First-principles data

Calculations on an O atom (bonded to 2 Ga and 1 Zn; 3.86 Å from the defect) at interstitial H (charge +1; as a hydroxyl; nearest metals Zn at 2.4 Å, Zn at 2.5 Å, Zn at 2.5 Å, In at 2.7 Å and Ga at 2.9 Å) in amorphous InGaZnO4 with r2SCAN (remark: not checked against measurements; a learned potential made the glass; without the cell's charged background, about 0.2 eV higher per unit of positive charge; with the core hole its sign may differ) yield a ΔEB(O 1s, initial state) with respect to the pristine-film O average of 0.11 eV and an initial-state oxygen 1s core-electron binding energy minus that of the same atom without the defect of 0.07 eV.